Calculated properties

the reaction Si2Cl6* → 2 SiCl3* on Ni/Si-terminated NiSi(111) precovered with 6.9 CO per nm², 1.16 nm² cell
functional: optB88-vdW//rev-vdW-DF2
remark: the same calculation in rev-vdW-DF2 missed its lab check on clean surfaces' barriers; the surface itself rearranges; only an estimate, as no saddle converged
activation energy from the adsorbed reactant: 2.53 eV
transition-state energy relative to the gas-phase reactant: 1.72 eV

reaction Hf(N(CH3)2)3(NH3)* → Hf(HN(CH3)2)(N(CH3)2)2(NH2)* on Hf/N-terminated HfN(100)
functional: optB88-vdW//rev-vdW-DF2
remark: the same calculation in rev-vdW-DF2 missed its lab check
activation energy from the adsorbed reactant: 0.88 eV

the reaction Rh(hfac)(CO)2* → Rh(CO)2* + hfac* on Rh(211) precovered with 10.1 H per nm², 1.78 nm² cell, hfac: hexafluoroacetylacetonate
functional: optB88-vdW//rev-vdW-DF2
remark: the same calculation in rev-vdW-DF2 missed its lab check on clean surfaces' barriers; the barrier may be far too high, as the path may not begin at the reactant's lowest pose; DFT didn't follow the whole path
activation energy from the adsorbed reactant: 1.04 eV
transition-state energy relative to the gas-phase reactant: -1.73 eV

reaction (CH₃)₂NNH₂* → CH₃N(CH₂)NH₂* + H* on Ru(0001) precovered with 1.3 COD per nm², 1.59 nm² cell, cod: 1,5-cyclooctadiene
functional: RPBE//rev-vdW-DF2
activation energy from the adsorbed reactant: 0.74 eV

reaction Co(acac)2* → Co(acac)* + acac* on Co/Si-terminated CoSi(100) precovered with 10.2 H per nm², 1.56 nm² cell, acac: acetylacetonate
functional: RPBE//rev-vdW-DF2
remark: DFT didn't follow the whole path; the reactant is unbound in this method, so this means little
activation energy from the adsorbed reactant: 1.27 eV

NH₂(ads) → NH(ads) + H(ads) on Al-terminated NiAl(100)
functional: r²SCAN+rVV10//rev-vdW-DF2
remark: the same calculation in rev-vdW-DF2 missed its lab check
activation energy from the adsorbed reactant: 1.42 eV

reaction Al(iPr-amd)I* → Al(iPr-amd)* + I* on Al/Cu-terminated θ-CuAl2(101), iPr-amd: N,N'-diisopropylacetamidinate
functional: RPBE//rev-vdW-DF2
remark: the top lies below the separated reactants or products
activation energy from the adsorbed reactant: -0.33 eV

the reaction cyclo[CCH(O)CH2CH2CHCHCH2CH2]* → cyclo[CCH(O)CH2CH2CCHCH2CH2]* + H* on Ir(100)
functional: r²SCAN+rVV10//rev-vdW-DF2
remark: the same calculation in rev-vdW-DF2 missed its lab check
activation energy from the adsorbed reactant: 0.08 eV